Simulation summary

According to LDA, the (100) surface plane of monoclinic Co-Pt-Ni compound CoPt3Ni2 (No. 12) (slab thickness = 19.4 Å) has a density of states within about 0.2 eV of the Fermi level of 1.474 states/eV per atom, a spin polarisation near the Fermi level of -59.54 % and a largest spin moment on one atom of 1.868 μB.
According to GAM, the (100) surface plane of monoclinic Nb-In compound Nb5In2 (No. 12) (slab thickness = 5.0 Å) (remark: doubtful) has a density of states within about 0.2 eV of the Fermi level of 1.255 states/eV per atom.